| crystal | case | method | remark | ¹⁷O quadrupole coupling C_Q (eQV_zz/h) [MHz] |
|---|---|---|---|---|
| amorphous InGaZnO4 | O atom (bonded to 2 In, 1 Ga and 1 Zn; 2.90 Å from the defect) at interstitial H (charge +1; as a hydroxyl; nearest metals Zn at 2.3 Å, Zn at 2.3 Å, Zn at 2.6 Å, Zn at 2.6 Å and In at 2.8 Å) | HSE06 on r2SCAN geometries | such values missed their lab check; a learned potential made the glass | -2.19 |